Calculated properties

Within r²SCAN+rVV10, the reaction Ru(EtCp)2 → C14H17Ru* + H* (by C-H scission; Ru(EtCp)2 = bis(ethylcyclopentadienyl)ruthenium) at a full inhibitor layer of 1-octanethiol (bound by OctSH → C8H17S* + ½ H2; 5.7 per nm²) on bare Ru(0001) slab (1.57 nm² of surface per supercell) (remark: not checked against measurements; from a constrained structure, not a true saddle; the inhibitors move aside, over an unknown barrier) is found to have a saddle-point energy relative to the isolated reactants of 8.13 eV, a surface reaction barrier starting from the adsorbed state of 8.58 eV and a change in transition-state energy due to the inhibitor (inhibited − uninhibited, most favorable site on each) of 10.42 eV.
Within optB88-vdW//r²SCAN+rVV10, the reaction O-H* + MoO2Cl2 → O-MoO2Cl* + HCl at a full inhibitor layer of octylphosphonic acid (bound by OctPO3H2 → OctPO3H2*; 4.5 per nm²) on amorphous Al2O3 with 7.2 OH per nm² (1.11 nm² cell) (remark: not checked against measurements; an unconfirmed saddle; one patch of a glass that a learned potential made; the reference layer relaxed to a lower form; the slab has a lower form) is found to have a saddle-point energy relative to the isolated reactants of 1.78 eV and a surface reaction barrier starting from the adsorbed state of 2.29 eV.
Within ωB97M-V//r²SCAN+rVV10, the reaction N-H* + Hf(NMe2)4 → N-Hf(NMe2)3* + HNMe2 (Hf(NMe2)4 = tetrakis(dimethylamido)hafnium) at a full inhibitor layer of phenol (bound by phenol → C6H5O* + H*; 1.7 per nm²) on amorphous Si3N4 with 4.3 NH2 and 4.3 NH per nm² (1.16 nm² cell) (remark: not checked against measurements; its edge-sharing tetrahedra may be unusually reactive; one patch of a glass that a learned potential made; the slab has a lower form) is found to have a saddle-point energy relative to the isolated reactants of -0.26 eV, a surface reaction barrier starting from the adsorbed state of 0.98 eV, a change in transition-state energy due to the inhibitor (inhibited − uninhibited, most favorable site on each) of 0.73 eV, a reaction energy to the adsorbed products, relative to the separated reactants of -0.98 eV and a reaction energy between isolated reactants and isolated products of -1.17 eV.
The reaction LaCp3 → C15H14La* + H* (by C-H scission; LaCp3 = tris(cyclopentadienyl)lanthanum) at a full inhibitor layer of butanethiol (bound by BuSH → C4H9S* + ½ H2; 6.1 per nm²), less one molecule per cell, on bare W(110) (1.48 nm² cell) was studied in r²SCAN+rVV10 (remark: not checked against measurements; the inhibitors move aside, over an unknown barrier; the reference layer relaxed to a lower form; the top may be a constrained point on the way into the layer), where its saddle-point energy relative to the isolated reactants equals 3.18 eV and its change in transition-state energy due to the inhibitor (inhibited − uninhibited, most favorable site on each) equals 6.67 eV.